First-principles data

An O atom (bonded to 1 In, 1 Ga and 1 Zn; 3.48 Å from the defect) at an O vacancy (charge +2; the missing O was bonded to 2 In and 1 Zn; nearest metals Zn at 2.8 Å, In at 2.9 Å, Zn at 3.2 Å, In at 3.3 Å and Ga at 3.6 Å) in underdense amorphous InGaZnO4 of density 5.53 g/cm³ was studied in r2SCAN (remark: such values missed their lab check; a learned potential made the glass), where its nuclear quadrupole coupling constant C_Q of ¹⁷O equals 5.04 MHz and its quadrupolar asymmetry equals 0.53.